First-principles data

1. AgFe₃(221) slab (Pm3̄m): DFT (r2SCAN) E_surf 1.80 J/m²
2. wolframite-type InNbO₄(010) slab: DFT (r2SCAN) E_surf 0.90 J/m²
3. ThCr2Si2-type Co₂LaP₂(103) slab: DFT (r2SCAN) E_surf 1.13 J/m²
4. B₂CaO₄-I(001) slab: r2SCAN+rVV10 E_surf 0.58 J/m²